rev-vdW-DF2 gives Hf(CH3O)(MeCp)2N adsorbed on Hf/N-terminated HfN(100) a q_ads (Bader) of -1.29 e, a work-function difference between the surface with and without the adsorbate, one adsorbate per 1.54 nm² of -0.10 eV and a highest harmonic vibrational frequency of the adsorbate of 3165 cm⁻¹.